First-principles data

Q: What does HSE06 on r2SCAN geometries give for an O atom (bonded to 1 In and 2 Ga; to 1 In and 3 Ga without the defect; 2.82 Å from the defect) at interstitial H (charge -1; as a hydroxyl; nearest metals Ga at 2.4 Å, Ga at 2.5 Å, Ga at 2.8 Å, In at 2.9 Å and In at 3.2 Å) in amorphous In-Ga-O with In:Ga = 1:2 (remark: such values missed their lab check; a learned potential made the glass; metals trap two of the electrons, and in HSE06 such forms are almost never as stable as charge +1; includes a lasting rearrangement of the glass)?
A: The NQCC C_Q for ¹⁷O is 4.23 MHz.

Q: What does GGA-PBEsol give for Mg and Sn co-doped wurtzite GaN (16.7% and 16.7% of cation sites, respectively) (zero stress, one Ga32Mg8Sn8N48 special quasirandom structure (SQS), single-domain) (remark: not checked against measurements)?
A: The elastic tensor component C11 is 285 GPa, the elastic tensor component C12 is 115 GPa, the elastic tensor component C13 is 89 GPa, the elastic tensor component C33 is 297 GPa and the elastic tensor component C44 is 75 GPa.

Task: estimate the GGA-PBEsol result for antipolar orthorhombic HfO2 (space group Pbca) in which yttrium substitutes for 6.25% of the cations and hydrogen for 3.12% of the anions (zero external stress, random alloy modelled by one Hf30Y2O62H2 SQS) (remark: not checked against measurements).
Answer: smallest pseudocubic lattice constant 5.005 angstrom, intermediate axis length of the pseudocubic unit cell 5.065 angstrom and long-axis lattice parameter of the pseudocubic cell 5.226 angstrom

Q: What does r2SCAN on HSE06 geometries give for a nearest-neighbor Na_{i}–Al_{Si} pair in quartz (SiO2) (P3221) (q = +1, S = 1/2, approximately C1 symmetry) (remark: HSE06, which gave the structure, may spread the hole too far)?
A: The integrated spin density summed over all Al sites is -0.01 electrons, the integrated spin density summed over all Na sites is 0.00 electrons, the integrated spin density summed over all O sites is 1.03 electrons and the integrated spin density summed over all Si sites is -0.01 electrons.

Q: What does r²SCAN give for an O atom (bonded to 4 In; 3.97 Å from the defect) at an O vacancy holding one H (charge +1; as H on metal; the missing O was bonded to 2 In and 1 Ga; nearest metals Ga at 1.9 Å, In at 2.1 Å, In at 2.7 Å, In at 3.3 Å and In at 3.5 Å) in amorphous In-Ga-O with In:Ga = 2:1 (remark: not checked against measurements; a learned potential made the glass; without the cell's charged background, about 0.2 eV higher per unit of positive charge; with the core hole its sign may differ)?
A: The initial-state contribution to the O 1s binding energy shift from the average over O atoms in the defect-free film is 0.44 eV and the O 1s binding energy shift in the initial-state approximation, relative to the same atom without the defect is -0.02 eV.

Q: What does r2SCAN on HSE06 geometries give for a nearest-neighbor Ge_{Zr}–Al_{Zr} pair in baddeleyite (ZrO2) (charge 0, spin 1/2, about C1 symmetry, nucleus: O with 1 Al at 1.88 Å and 2 Zr at 2.02 to 2.15 Å, 2.61 Å from the atom with the most spin) (remark: a lower, rearranged state exists)?
A: The ¹⁷O quadrupole coupling constant is -0.76 MHz and the net spin within the atom's Voronoi cell is 0.021 electrons.

Q: What does r2SCAN-D4//ωB97X-D3(BJ) give for gaseous Mn(NH2)(CO)3 (name: amidotricarbonylmanganese) (remark: not checked against measurements; a ground state's spin is unsure)?
A: The adiabatic ionization potential is 8.31 eV.

Q: What does LAK on r2SCAN geometries give for a metal with a share of the trapped electrons at interstitial H (charge -1; with two electrons trapped on metals) in a-InGaZnO (In:Ga:Zn = 3:1:1) (remark: such values missed their lab check, which had only other elements; a learned potential made the glass; most sites may ionize in a larger cell; some sites aren't minima in HSE06; most sites include a lasting rearrangement of the glass; most sites are probably less stable than at charge +1)?
A: The average absolute ¹¹⁵In quadrupole coupling constant C_Q over 38 sites occupied by In is 281 MHz, the ¹¹⁵In quadrupole coupling e²qQ/h (C_Q), smallest magnitude among 38 sites occupied by In is 121 MHz, the max abs(C_Q) for ¹¹⁵In over 38 sites where that atom is In is 463 MHz, the standard deviation (1σ) of the magnitude of the ¹¹⁵In quadrupolar coupling constant C_Q over 38 In sites is 98 MHz, the unsigned ¹¹⁵In QCC (C_Q), avg. of the 13 sites with In–O CN of 3 is 324 MHz and the unsigned ¹¹⁵In QCC (C_Q), avg. of the 16 sites with In–O CN of 4 is 296 MHz.

Task: estimate the r²SCAN result for Mo_Ni at the Σ3 (111)[1-10] STGB in CsCl-type NiAl (solute concentration at the boundary of 1 atom/0.57 nm²) (remark: not checked against measurements).
Answer: E_seg at the most stable segregation site, relative to a substitutional site in bulk NiAl (negative if bound) -0.27 eV

Q: What does RPBE//rev-vdW-DF2 give for the reaction Ni(tmeda)Cl2* → NiCl2* + tmeda* on Ni/Si-terminated NiSi(111) precovered with 2.6 H per nm² (1.54 nm² cell, tmeda: tetramethylethylenediamine) (remark: the path may rise further; any barrier to entering the layer is left out; only an estimate, as no saddle converged; may be bound too weakly, as this method favours another spin)?
A: The saddle-point energy with respect to the gaseous reactant is 0.14 eV.

Q: What does HSE06 on r2SCAN+rVV10 geometries give for a parallel bilayer of GaSe-type AlS on HfS2 in AbC BccB stacking (atomic planes listed from the bottom, A/B/C for anions, layers strained to share one in-plane unit cell) (remark: not checked against measurements)?
A: The valence band edge E_v relative to the upper vacuum level (at fractional position 0.30 along the line from Γ to K) is -6.646 eV, the layer-resolved VBM weight (layer 1, numbered bottom to top) is 9 %, the layer-resolved VBM weight (layer 2, numbered bottom to top) is 91 %, the CB edge position (M point) vs. top vacuum level is -4.989 eV, the fraction of the CBM state localized on layer 1 from the bottom is 100 % and the fraction of the CBM state localized on layer 2 from the bottom is 0.00 %.

Task: estimate the optB88-vdW//rev-vdW-DF2 result for the reaction Ti(N(CH3)2)3Cp(g) + 3/2 (CH3)2NNH2(g) → TiN(s) + CpH(g) + 3/2 HN(CH3)2(g) + 3 CH3NCH2(g) + H2(g) + 1/2 NH3(g) (remark: this method missed its lab check, putting depositions too far uphill).
Answer: electronic contribution to the reaction energy 0.74 eV, Δ_rG at 200 °C, p_i = 1 bar for every gas -3.08 eV, Δ_rG at 300 °C, p_i = 1 bar for every gas -3.76 eV and Δ_rG at 400 °C, p_i = 1 bar for every gas -4.44 eV

Q: What does HSE06-D3//r2SCAN+rVV10 give for aniline adsorbed on bare 4H-SiC(11-20) (coverage 0.93 per nm², intact) (remark: the same calculation in r2SCAN+rVV10 missed its lab check)?
A: The energy of adsorption, negative when adsorption is favorable is -4.84 eV.

Q: What does r²SCAN give for an In atom (bonded to 6 O; to 5 O without the defect; 3.62 Å from the defect) at an O vacancy (charge +2; the missing O was bonded to 2 In and 2 Zn; nearest metals Zn at 2.0 Å, In at 2.2 Å, Zn at 2.3 Å, In at 2.4 Å and In at 3.6 Å) in amorphous In-Zn-O with In:Zn = 2:1 (remark: not checked against measurements; a learned potential made the glass; includes a lasting rearrangement of the glass; without the cell's charged background, about 0.2 eV higher per unit of positive charge; with the core hole its sign may differ)?
A: The initial-state contribution to the In 1s binding energy shift from the average over In atoms in the defect-free film is 0.08 eV and the In 1s binding energy shift in the initial-state approximation, relative to the same atom without the defect is 0.16 eV.

Q: What does RPBE ΔSCF on r2SCAN+rVV10 geometries give for an In atom (bonded to 3 Cl, and to 3 Cu of the surface) of intact adsorbed InCl3 on bare Cu(111) (coverage 1.14 per nm²) (remark: not checked against measurements; at best metastable, as a reacted form is lower)?
A: The shift in In 3d5/2 core ionisation energy (binding energy plus adsorbate-free surface work function) relative to indium attached to 3 Cl in InCl3 gas is -4.18 eV.

Q: What does DD-PBE0 on HSE06 geometries give for the point defect Nb_{Ge} in Ge-I (at the measured lattice, charge -1, spin 1, about Td symmetry, nucleus: Nb with 4 Ge at 2.53 Å, part of the defect and with the most spin)?
A: The net spin within the atom's Voronoi cell is 1.499 electrons.

Task: estimate the r²SCAN result for substitutional N on the O site in amorphous Ga-Zn-O (Ga:Zn = 5:1) (remark: a learned potential made the glass; not checked against measurements, and a related check on crystals missed; the sites that gave a value needn't be typical).
Answer: width (standard deviation) of the distribution over sites of V_O filling energies (from half a molecule of N2, charge going from +2 to -1, E_F = E_CBM) 0.68 eV

Q: What does r2SCAN+rVV10 give for initially clean GaN(10-10) with 3.0 adsorbed HBr molecules per nm² (0.99 nm² supercell)?
A: The Q_Bader (mean, before modification) of surface Ga that ends up bonded to 1 added Br is 1.55 e, the post-modification mean Bader charge of surface Ga bound to 1 added Br is 1.62 e, the initial mean bond distance to back-bonded N neighbors, intact bonds, for surface Ga that takes up 1 added Br is 1.867 angstrom and the mean interatomic distance along intact Ga–N back bonds in the modified surface, for surface Ga binding 1 added Br is 1.941 angstrom.

Q: What does PBE0-D3(BJ) on r2SCAN+rVV10 geometries give for one CO2 molecule in amorphous phase of GeS2 (at one cell's bottleneck, in a ring of 10 Ge and 10 S atoms, centred 2.76 Å from the nearest atom of the undisturbed glass, closest contact O to S 2.96 Å) (remark: not checked against measurements; a learned potential made the glass)?
A: The permeation energy barrier ΔE_perm (top of the easiest pathway through the glass, with the free gas as zero) is -0.07 eV and the diffusion activation energy E_D (maximum along the most favourable pathway through the glass, measured from the most stable site) is 0.30 eV.

Q: What does optB88-vdW//rev-vdW-DF2 give for CNH* dissociation into NH* and C* on the Si/Ti-terminated Ti5Si3(0001) surface (remark: the same calculation in rev-vdW-DF2 missed its lab check; the program warned about an electronic state; an adsorbed atom has sunk below the surface; no saddle was found on the path)?
A: The activation energy along the proposed path, from the adsorbed reactant is 0.01 eV.

Q: What does GGA-PBEsol give for a single Ag adatom at a triangular-microfacet step edge (B step) on the (111) face of Pt?
A: The distance to the nearest Pt atom at the step's foot is 2.68 angstrom, the Bader atomic charge at the step foot is 0.25 e and the magnitude of the Hirshfeld spin moment at the step's foot is 0.00 μ_B.

Q: What does PBE0-D3(BJ) on r2SCAN+rVV10 geometries give for one Ar atom in amorphous phase of GeO2 (lowest-energy site in one cell, centered 3.15 Å from the nearest atom of the pristine glass, shortest contact Ar–O 3.17 Å) (remark: not checked against measurements; a learned potential made the glass)?
A: The insertion energy (from the gas phase, negative when bound) is -0.21 eV.

Q: What does r2SCAN+rVV10 give for HfO2:Sc (12.5 cat%) in the monoclinic P21/c phase with compensating V_O on 3.12% of sites (film constrained in plane to the (111) net of the polar phase, biaxially strained by +2%, own lowest-energy orientation, alloy modeled by one Hf28Sc4O62 SQS) (remark: not checked against measurements)?
A: The energy relative to the polar orthorhombic Pca2_1 film is 5.6 meV per formula unit.

Q: What does r²SCAN give for Mn-doped InP (F-43m, 6.1×10²⁰ cm⁻³, 3.12% of In sites substituted) (neutral impurity under periodic boundary conditions, site-symmetry group -43m, cell constrained to the undoped r2SCAN+rVV10 lattice) (remark: not checked against measurements)?
A: The theoretical bandgap shift caused solely by the dopants' lattice strain is 0.035 eV.

Task: estimate the r2SCAN on HSE06 geometries result for a nearest-neighbor Be_{B}–Al_{B} pair in h-BN (at the measured lattice, charge +1, spin 1, about C1 symmetry, nucleus: Be with 3 N at 1.55 to 1.58 Å, part of the defect, 1.58 Å from the atom with the most spin).
Answer: A_iso(⁹Be) 4.58 MHz, dipolar hyperfine coupling constant T of ⁹Be (A∥ = a_iso + 2T) -0.69 MHz, e²qQ/h (⁹Be) 2.10 MHz and net spin within the atom's Voronoi cell -0.002 electrons

Task: estimate the HSE06+D3(BJ)//r2SCAN+rVV10 result for a single Sb adatom on monolayer 1T-PtS2 (remark: not checked against measurements; functionals disagree on its spin).
Answer: adsorption energy referenced to the isolated gas-phase atom (negative if bound) -0.752 eV

Q: What does r2SCAN molecular dynamics give for the recoil ejection of Br from the surface of initially bare Al(110), then modified (added Br: 8.9 per nm²) (kick along the outward normal to the Br atom, which has 1 Br-Al bond to the surface and is outermost, 0.90 nm² cell at 0 K, one trajectory after a recoil of 2.707 eV)?
A: The potential energy change at 22.74 fs is 0.39 eV, the potential energy change at 46.12 fs is 0.81 eV, the potential energy change at 81.18 fs is 1.42 eV and the potential energy change at 357.78 fs is 1.31 eV.

Task: estimate the PBEsol ΔSCF on r2SCAN+rVV10 geometries result for an O atom (bonded to Mo) of intact adsorbed MoO2Cl2 on clean β-Ga2O3(010) surface (θ = 0.73 nm⁻²) (remark: not checked against measurements; the surface is metastable, as it has a lower form; at best metastable, as a reacted form is lower; less sure, as electrons probably drifted into a level that the hole pulls down).
Answer: O 1s core-level shift (CLS) from the line of O bound to Mo in gas-phase MoO2Cl2 -1.52 eV

Task: estimate the HSE result for the point defect Mn_{In} in ordered In0.75Al0.25As (P-43m) (ordered alloy, elemental reference states for all atomic chemical potentials) (remark: not converged with the cell's size; a hybrid suits this metal reservoir poorly; not checked against measurements).
Answer: defect formation energy of the 0 charge state for E_F at the valence band edge 0.33 eV

Q: What does RPBE on r2SCAN+rVV10 geometries give for a w-Al0.67Sc0.33N(0001) capacitor (Mo(110) electrodes, shorted, V = 0) (8 cation planes thick, ordered alloy with zigzag chains of the rarer cation, bcc Mo strained to fit the film, single domain, with Si in place of all the outermost cations at its top interface, polarized away from the top interface) (remark: not checked against measurements; an interface reacted)?
A: The Δ(E_CBM − E_F) at the top interface relative to the stoichiometric termination is -0.24 eV.

Q: What does RPBE on r2SCAN geometries give for Sb migration by the vacancy mechanism in Pd2Si (P-62m) (on Pd's site, paired with a vacancy of Pd, rich limits set by the pure elements or spontaneous vacancies, ignoring other compounds) (remark: the same calculation in r2SCAN missed its lab check; the whole cell distorts, so it may depend on the cell's size; an upper bound; diffusion in real samples may be far faster)?
A: The activation energy of diffusion with equilibrium vacancies, Pd-rich is 2.22 eV and the activation energy of diffusion with equilibrium vacancies, Si-rich is 1.23 eV.

Q: What does PBEsol at r2SCAN's lattice give for Hf on Y's site next to interstitial O in cubic Y2O3 (Ia-3) (charge +1, C1 symmetry, local vibrational mode: the only one, mainly a stretch of O-O) (remark: its lab check passed, but had no case like this)?
A: The harmonic wavenumber is 906 1/cm.